First-principles data

Q: What does GGA-PBEsol give for K₂LiGaP₂ [Ibam] (remark: doubtful)?
A: The mean electron mass is 0.72 electron masses.

Q: What does r2SCAN+D3(BJ)+SOC give for a sheet of InBiS [C2/m] (2 layers)?
A: The mean electron mass is 0.19 electron masses.

Task: estimate the r²SCAN result for Li₂TlCl₃ [P-4m2] (remark: doubtful).
Answer: mean electron mass 0.81 electron masses

Q: What does LAK give for CsKPdH6 [F-43m]?
A: The mean electron mass is 0.75 electron masses.

Task: estimate the rVV10 result for Sr2CaI6 [C2/m] (remark: doubtful).
Answer: mean electron mass 0.59 electron masses

Q: What does GAM give for Rb₄K₄Ag₄As₃P [Cm]?
A: The mean electron mass is 0.25 electron masses.

Q: What does SCAN+rVV10 give for Cs₂BaCd₂Te₄ [C2/m]?
A: The mean electron mass is 0.24 electron masses.

Q: What does GLLB-SC give for ordered Sc₂Se₁.₅S₁.₅ [C2/m] (remark: doubtful)?
A: The mean electron mass is 0.84 electron masses.

Q: What does GGA-PBEsol give for BaCaTi₂O₆ [Pmm2]?
A: The mean electron mass is 0.68 electron masses.

Q: What does TASK give for wurtzite indium monoarsenide?
A: The mean electron mass is 0.04 electron masses.
Experimentally, InAs (zincblende, F-43m) has an electron mass of 0.024 m_e.

Q: What does PBEsol+D3(BJ) give for Mg2Cd2HgS5 [Cm]?
A: The mean electron mass is 0.17 electron masses.

Task: estimate the GGA-PBEsol result for ordered In₀.₄Ga₀.₆P [Imm2].
Answer: mean electron mass 0.08 electron masses

Q: What does r²SCAN give for SrSiV2O8 [P-3] (remark: doubtful)?
A: The mean electron mass is 3.69 electron masses.

Task: estimate the r²SCAN result for Li3NbO4 [Pmn21].
Answer: mean electron mass 4.07 electron masses

Q: What does HISS give for ZnMoN₂ [P6₃/mmc]?
A: The mean electron mass is 0.51 electron masses.

Q: What does r2SCAN+D3(BJ) give for a two-dimensional (2D) nanosheet of zirconium(IV) selenide (ZrSe₂) [R-3m] (3 layers) (remark: doubtful)?
A: The mean electron mass is 0.39 electron masses.

Q: What does LDA give for Tl₂MnSnCl₆ [R-3] (remark: not the ground state)?
A: The mean electron mass is 0.76 electron masses.

Q: What does GGA-PBEsol give for RbLiSnCl₆ [P312]?
A: The mean electron mass is 0.97 electron masses.

Task: estimate the HISS result for a sheet of ThOHCl [R-3m] (3 layers).
Answer: mean electron mass 2.65 electron masses

Q: What does mBEEF give for Y₄N₂S₂Se [C2/m]?
A: The mean electron mass is 1.11 electron masses.

Task: estimate the GGA-PBEsol result for Ga2Al8P4SbAs5 [C2].
Answer: mean electron mass 0.33 electron masses

Q: What does MGGAC give for a two-dimensional (2D) nanosheet of CaMgP₂Se₆ [R3] (3 layers)?
A: The mean electron mass is 0.47 electron masses.

Task: estimate the HISS result for RbAu₂PSe₄ [I222].
Answer: mean electron mass 0.64 electron masses

Task: estimate the r2SCAN+D3(BJ) result for a two-dimensional (2D) nanosheet of ordered In₀.₂₅Ga₀.₇₅Se [Cm] (1 layer).
Answer: mean electron mass 0.18 electron masses

Q: What does WC give for Na₃H₂I [Immm]?
A: The mean electron mass is 0.47 electron masses.

Q: What does r²SCAN give for CaAlGeO₄F [C2/c]?
A: The mean electron mass is 0.44 electron masses.

Task: estimate the OFR2 result for Zn₆Se₄TeS [C222].
Answer: mean electron mass 0.12 electron masses

Q: What does HSE06 give for Li₃PSSe₃ [Cm] (remark: doubtful)?
A: The mean electron mass is 1.01 electron masses.

Task: estimate the WC result for HfZr2SnO8 [P-42m].
Answer: mean electron mass 1.01 electron masses

Task: estimate the GAM result for CsRbCaCl4 [I4mm].
Answer: mean electron mass 0.46 electron masses

Task: estimate the r2SCAN+D3(BJ) result for ScInS₃ [P2₁/m].
Answer: mean electron mass 0.93 electron masses

Task: estimate the revTPSS result for Ir₂Sb₂SeS [P2₁] (remark: doubtful).
Answer: mean electron mass 0.94 electron masses